Calculated properties

GdYZr2Sb2 [I4mm], 155Gd Mössbauer effect by r2SCAN+rVV10 -> isomer shift δ at the Gd site referred to a source embedded in SmPd3 0.53 mm/s, quadrupole coupling eQV_zz at the Gd site -3.29 mm/s, electric field gradient (EFG) Vzz at gadolinium nuclei -7.47 ×10²¹ V/m², ηQ(Gd) 0.00
BaPtAg2In4 [R-3m] by DFT-r2SCAN -> Ag–In nearest-neighbor distance 2.77 Å, Pt–In nearest-neighbor distance 2.87 Å, Ba–In nearest-neighbor distance 3.57 Å
PdAg2Au6 [C2/m] by DFT-r2SCAN -> ΔEf -0.02 eV/atom
Sr2InF7 [P21/c] by DFT-r2SCAN -> number of 5s electrons per indium atom in filled states 0.4, occupied In 5s band centre relative to the VBM -3.92 eV, number of 5p electrons per indium atom in filled states 0.5, occupied In 5p band centre relative to the VBM -2.42 eV, number of 2p electrons per fluorine atom in filled states 5.7, occupied F 2p band centre relative to the VBM -1.20 eV
Sc4Ga3Sn [Imm2] by DFT-r2SCAN -> spectral reflectance R(λ) at 450 nm 41 %, spectral reflectance R(λ) at 550 nm 44 %, spectral reflectance R(λ) at 633 nm 52 %, spectral reflectance R(λ) at 650 nm 52 %
Y3N2S [P-3m1] by DFT-r2SCAN -> average Bader charge of Y 1.85 e, average Bader charge of N -2.03 e, average Bader charge of S -1.49 e
Rb2HfAs2S6 [P-3] by r2SCAN+rVV10 shifted to the HSE06 gap -> n⊥c (λ = 589 nm) 2.84, real part of the refractive index for E ∥ c at 589 nm 2.29
Zr11VO24 [Pmm2] by r2SCAN+U -> B0 192 GPa
Rb2Pt(OH)6 [R-3] by DFT-r2SCAN -> O quadrupolar coupling magnitude 8.87 MHz, highest O NQR frequency 2.48 MHz, electric field gradient (EFG) Vzz at hydrogen nuclei 3.88 ×10²¹ V/m², ηQ(H) 0.07, H quadrupolar coupling magnitude 0.268 MHz, highest H NQR frequency 0.206 MHz
TlRuO4Cl [C2/m] by DFT-r2SCAN -> r²SCAN energy gap without spin-orbit interaction 0.74 eV
Cs4As2S5 [Cm] by r2SCAN+rVV10 -> ΔEf -1.01 eV/atom
C10H20N4O4S [P-1] by r2SCAN+rVV10 -> average QTAIM atomic volume of C 7.0 Å3, average QTAIM atomic volume of H 4.8 Å3, average QTAIM atomic volume of O 17.2 Å3, average QTAIM atomic volume of N 15.4 Å3, average QTAIM atomic volume of S 29.8 Å3